Experiment gives NiPt (disordered, Fm-3m) a saturation moment per atom of 0.25 μB (disordered, vibrating sample magnetometer). We ran BEEF-vdW on NiPt (R3̄m) (ferromagnetic (112̄0) planes stacked antiferromagnetically) and found that its net spin moment is 0.00 μB/atom.

When MoAg₂MgSe₄ (I4̄) is calculated with AM05 (remark: not the ground state), the net spin moment is 0.23 μB/atom.

We ran WC on Li2MnCl4 (I-42m) and found that its net spin moment is 0.71 μB/atom.

When SiMnSe4 (C2/m) is calculated with r2SCAN+rVV10, the net spin moment is 0.49 μB/atom.